At the r²SCAN level, monoclinic Nb$_3$As$_3$I$_2$Br (No. 8) (remark: doubtful: it includes the strain energy of another functional's geometry) shows a mixing energy relative to NbAsI and NbAsBr in the Cm structure of 7.723 meV/atom.